Simulation summary

Calculations on Al3PAs2 (P3m1) (+1% biaxial strain in the (0001) plane) with PBE+D3(BJ) yield an E(ε) − E(0) of 2.324 meV/atom and a mean biaxial stress (tension positive) of 1.669 GPa.
Calculations on chalcopyrite CuTlSe2 (+0.75% biaxial strain in the (001) plane) with GGA-PBEsol yield an E(ε) − E(0) of 0.442 meV/atom and a mean biaxial stress (tension positive) of 0.398 GPa.